[r2SCAN meta-GGA] YPdAl11 (C2/m): volume-normalised absorption cross-section of a small spherical particle in water over 400–700 nm = 7.4 μm²/μm³, volume-normalised absorption cross-section of a small spherical particle in water over 700–1350 nm = 1.8 μm²/μm³
[r2SCAN meta-GGA] Bi3O2(PO4)2 (P-1, triclinic): calculated E_g = 0.36 eV
[r2SCAN+rVV10] ZnIBr2 (P1, triclinic): mean atoms-in-molecules (AIM) charge on Zn = 0.99 e, mean atoms-in-molecules (AIM) charge on I = -0.01 e, mean atoms-in-molecules (AIM) charge on Br = -0.49 e
[r2SCAN shifted to the HSE06 gap] GdAgW2O8 (C2/m, monoclinic): n_∞ = 2.14, optical dielectric constant = 4.59, refractive index at 589 nm = 2.20, long-wavelength refractive-index anisotropy = 0.044, birefringence at a wavelength of 589 nm = 0.052, V_d = 29
[r2SCAN+U+rVV10] TlSrFe2Cl8 (C2/m, monoclinic): formation enthalpy = -1.47 eV atom⁻¹
[r2SCAN meta-GGA] LaCuAl2 (Cmcm, orthorhombic): mean atoms-in-molecules (AIM) basin volume for La = 23.4 Å3, mean atoms-in-molecules (AIM) basin volume for Cu = 24.8 Å3, mean atoms-in-molecules (AIM) basin volume for Al = 18.0 Å3
[r2SCAN meta-GGA] Sc5Rh4Si6 (Immm, orthorhombic): bulk modulus B_0 = 140 GPa
[r2SCAN meta-GGA] ordered CaMg0.5Zn4.5 (R-3m, rhombohedral): bare intraband plasma frequency ħω_p = 5.93 eV, smallest principal Drude plasma energy ħω_p = 5.76 eV, lowest plasmon energy = 11.84 eV, plasmonic quality factor −ε_1/ε_2 at 633 nm = 0.85, solar absorptance at zero transmittance = 23 %, daylight transmittance of a 10 nm film = 22 %